DFT results

Cu_4 on Si(111):CH<sub>3</sub>, one CH<sub>3</sub> per outermost Si atom, best structure from the search, no reaction with the substrate / rev-vdW-DF2 (remark: the same calculation in r2SCAN+rVV10 missed its lab check) / formation energy per atom relative to the bulk metal: 1.87 eV / energy released per atom on forming the adsorbed cluster from free gas-phase atoms (positive if exothermic): 1.73 eV / dissociation energy into adsorbed 2-atom and 2-atom clusters: 1.44 eV